Simulation summary

crystal  space group  system  theory  remark  semilocal electron affinity [eV]  semilocal ionisation energy [eV]  measured
La2MgTiO6  P21/c  (010) surface  r2SCAN+rVV10  -  2.85  6.54  -
(1 0 0) tetragonal ordered ZnSe₀.₅S₀.₅ surface  P-4m2  -  r2SCAN+rVV10  -  3.84  6.04  -
(0 1 0) triclinic ZnTaO₄ surface  P-1  -  r2SCAN+rVV10  -  3.58  6.73  -
Ba3TiO5  I4/mcm  (101) surface  r2SCAN+rVV10  about 2.0 eV less on a face of like energy  1.23  4.33  -
(0 0 1) monoclinic Pr₂Te₄O₁₁ surface  C2/c  -  r2SCAN meta-GGA  4f levels left out  1.82  5.76  -
(0 0 1) orthorhombic SnO surface  Cmce  -  r2SCAN+rVV10  -  3.56  5.15  SnO (P4/nmm): electron affinity 3.8 eV (printed film about 4 nm thick, UPS), ionisation energy 4.65 eV (film, p-type, measured in air, photoelectron spectroscopy in air)
(1 1 0) tetragonal CdIn₂GeN₄ surface  I-42m  -  r2SCAN+rVV10  edges about 0.5 eV higher on a face of like energy  5.26  5.70  -
(1 1 0) orthorhombic BaMg₂Si₂O₇ surface  Cmcm  -  r2SCAN+rVV10  -  1.73  6.67  -